Within LAK on r2SCAN geometries, Ti-substituted 4H-SiC (P63mc, 2.78% of C atoms replaced, dopant density 1.3×10²¹ cm⁻³) (periodic array of neutral dopants, site beside 4 Si (quasi-cubic), at the undoped r2SCAN lattice, site symmetry m, no spin-orbit coupling) (remark: not checked against measurements) is found to have a computed band center of the second-lowest in-gap dopant band relative to E_VBM of 1.38 eV, a computed E_min − E_VBM of the second-lowest impurity band in the gap of 1.27 eV, a computed top of the next-to-lowest impurity band within the gap, referenced to the VBM of 1.50 eV, a filling of the second-lowest impurity band in the gap of 100 %, a localisation on Ti of the next-to-lowest impurity band in the gap of 47 % and a percentage of the second-lowest in-gap impurity band on the neighbors of Ti of 22 %.